Computed values

Task: estimate the r²SCAN+U result for ferric arsenate (FeAsO₄) (Imma).
Answer: rms displacement at 298 K (Fe, a) 0.077 Å, rms displacement at 298 K (Fe, b) 0.068 Å, rms displacement at 298 K (Fe, c) 0.075 Å, rms displacement at 298 K (As, a) 0.075 Å, rms displacement at 298 K (As, b) 0.063 Å and rms displacement at 298 K (As, c) 0.067 Å